At the r2SCAN+D3(BJ) level, Au4BrCl3 (Imm2) (remark: doubtful: it includes the strain energy of another functional's geometry) shows an enthalpy of mixing ΔH_mix from the I41/amd end members AuCl and AuBr of -0.206 meV/atom.
At the r2SCAN+D3(BJ) level, Au4Br3Cl (Imm2) (remark: doubtful: it includes the strain energy of another functional's geometry) shows an enthalpy of mixing ΔH_mix from the I41/amd end members AuCl and AuBr of 0.102 meV/atom.